DFT results

AuIn (Pm3̄m, No. 221)
functional: PBEsol+SOC
mean density of states in a window of roughly ±0.2 eV centred on E_F: 0.431 states/eV per atom

Zr₂AgAl (P4/mmm, No. 123), +1.5% [110] uniaxial strain, lateral dimensions fixed
functional: HSE06
remark: doubtful: the average over energy may be far from the value at the Fermi level itself, and can even change the other way
mean density of states in a window of roughly ±0.2 eV centred on E_F: 0.634 states/eV per atom

HfMoGe₄ (C2/m, No. 12)
functional: HISS
mean density of states in a window of roughly ±0.2 eV centred on E_F: 0.236 states/eV per atom

BaPtZnGe₂ (I4̄m2, No. 119)
functional: PBEsol
mean density of states in a window of roughly ±0.2 eV centred on E_F: 0.420 states/eV per atom

YCuMnGe₂ (I4̄m2, No. 119)
functional: N12
mean density of states in a window of roughly ±0.2 eV centred on E_F: 0.598 states/eV per atom
spin polarisation in the vicinity of the Fermi level: -14.60 %
maximum local spin moment: 2.589 μB

Ta₂Si (I4/mcm, No. 140)
functional: vdW-DF-C09
mean density of states in a window of roughly ±0.2 eV centred on E_F: 0.580 states/eV per atom

TaW₂Cr (Imm2, No. 44)
functional: AM05
mean density of states in a window of roughly ±0.2 eV centred on E_F: 0.421 states/eV per atom
average v_F: 6.737 10⁵ m/s

Ti₃Ir₂CuGa₂Al (Amm2, No. 38)
functional: HSE06
mean density of states in a window of roughly ±0.2 eV centred on E_F: 0.261 states/eV per atom

ZrV₄W (F4̄3m, No. 216), under 9 GPa
functional: LDA
mean density of states in a window of roughly ±0.2 eV centred on E_F: 1.319 states/eV per atom

FeIr₂Mg₃ (P4/mmm, No. 123)
functional: r2SCAN
remark: not the ground state
mean density of states in a window of roughly ±0.2 eV centred on E_F: 0.357 states/eV per atom
spin polarisation in the vicinity of the Fermi level: -21.95 %
maximum local spin moment: 3.155 μB

orthorhombic WP₂, (001) plane strained biaxially by -2%
functional: HSE06
mean density of states in a window of roughly ±0.2 eV centred on E_F: 0.122 states/eV per atom
E(ε) − E(0): 16.93 meV/atom
direction-averaged in-plane stress σ_ip (positive for tension): -9.504 GPa

Ta₂Ti₂CN (P3m1, No. 156)
functional: PBEsol
mean density of states in a window of roughly ±0.2 eV centred on E_F: 0.669 states/eV per atom
unscreened plasma energy averaged over polarisation directions: 2.880 eV
bare in-plane plasma frequency ω_p,ab: 2.713 eV
intraband plasma frequency ω_p (E ∥ c): 3.188 eV
mean ρ_0 × λ over crystal directions: 14.05 10⁻¹⁶ Ω m²
bulk resistivity × MFP, basal plane: 15.42 10⁻¹⁶ Ω m²

ZrTiPbN2 (Cmcm)
functional: HSE06
mean density of states in a window of roughly ±0.2 eV centred on E_F: 0.190 states/eV per atom

Ti₄MoPd (P4/mmm, No. 123)
functional: r²SCAN+SOC
mean density of states in a window of roughly ±0.2 eV centred on E_F: 1.216 states/eV per atom

ZrAuCu4 (F-43m), +1.6% biaxial strain in the (111) plane
functional: mBEEF
mean density of states in a window of roughly ±0.2 eV centred on E_F: 0.520 states/eV per atom
E(ε) − E(0): 4.251 meV/atom
direction-averaged in-plane stress σ_ip (positive for tension): 3.854 GPa

SrYPt₂Zn₂ (P3̄m1, No. 164)
functional: WC
remark: doubtful
mean density of states in a window of roughly ±0.2 eV centred on E_F: 0.581 states/eV per atom

TiCuIn (P6₃/mmc, No. 194)
functional: LDA
mean density of states in a window of roughly ±0.2 eV centred on E_F: 0.877 states/eV per atom

AuGeAs₂ (C2/m, No. 12), (010) plane strained biaxially by -0.75%
functional: optB88-vdW
mean density of states in a window of roughly ±0.2 eV centred on E_F: 0.348 states/eV per atom
average v_F: 8.687 10⁵ m/s

PdWP₂ (P6₃/mmc, No. 194), at the lattice parameters of NiWP₂
functional: LDA
mean density of states in a window of roughly ±0.2 eV centred on E_F: 0.233 states/eV per atom

γ-MoC (P6̄m2, No. 187), (0001) plane strained biaxially by +2%
functional: HSE06
mean density of states in a window of roughly ±0.2 eV centred on E_F: 0.166 states/eV per atom
average v_F: 6.225 10⁵ m/s
E(ε) − E(0): 21.69 meV/atom
direction-averaged in-plane stress σ_ip (positive for tension): 16.28 GPa

Ta₄MoC₄ (I4/m, No. 87)
functional: LDA+SOC
mean density of states in a window of roughly ±0.2 eV centred on E_F: 0.254 states/eV per atom

Pd₃SnSe₅ (R3, No. 146)
functional: HSE06
mean density of states in a window of roughly ±0.2 eV centred on E_F: 0.291 states/eV per atom

Zr₂AuZn (P4/mmm, No. 123)
functional: HSE06
mean density of states in a window of roughly ±0.2 eV centred on E_F: 0.760 states/eV per atom
average v_F: 4.074 10⁵ m/s

TaPd2Al (P4/mmm), -1% biaxial strain in the (001) plane
functional: HSE06
mean density of states in a window of roughly ±0.2 eV centred on E_F: 0.463 states/eV per atom
average v_F: 6.520 10⁵ m/s
E(ε) − E(0): 2.947 meV/atom
direction-averaged in-plane stress σ_ip (positive for tension): -2.690 GPa